Q: What does HSE06 give for TaGaSeCl4 in C2, no. 5?
A: The calculated band-gap energy is 2.49 eV.

Q: What does OFR2 give for InB3Sb4 in Cm, no. 8?
A: The DOS within ~0.2 eV of E_F is 0.088 states/eV per atom.

Task: estimate the revPBE0 result for BeHgMnTe3 in Imm2, no. 44 (remark: not the ground state).
Answer: total magnetic moment per atom 0.83 μ_B/atom

Q: What does DD-PBE0 give for Fr2Ag3I2Br3 in C2/m, no. 12?
A: The calculated minimum direct band gap is 4.234 eV.